Computed values

According to DFT (PBEsol), RuPtAl2 in #63 has a volume of 13.5 Å³/atom. According to DFT-LDA, La2Ni17 in #166 (remark: doubtful: it includes the strain energy of another functional's geometry) has a formation energy of -0.15 eV/atom. According to PET-OMat-S (machine-learned potential), VNi in P4/nmm has a formation energy of -0.17 eV/atom. According to DFT-LDA, SbS2 in #205 has a density of states within about 0.4 eV of the Fermi level of 0.705 states/eV per atom. At the HSE06 hybrid DFT level, Sn in Cmcm (+3% biaxial strain in the (001) plane, other dimensions held) shows a calculated band gap of 0.26 eV. In the lab, unstrained Sn (α, Fd-3m) shows a band gap of 0.0 eV (0 K). At the r2SCAN meta-GGA level, Sn4N5 in #12 shows a density of states within about 0.2 eV of the Fermi level of 0.181 states/eV per atom. At the GFN1-xTB (tight binding) level, 4H-Ag in #194 (+2% uniaxial deformation along [11-20]) shows an energy relative to the unstrained cell of 1.895 meV/atom and a uniaxial stress, positive in tension of 1.249 GPa. At the DFT (PBEsol) level, ReMoPBi3 in #8 shows a density of 12.37 g/cm³, a mean distance to the nearest neighbour of 2.646 Å, a lattice constant a of 10.32 Å, a lattice constant b of 3.506 Å, a lattice constant c of 8.161 Å and a β of the conventional cell of 121.3 °.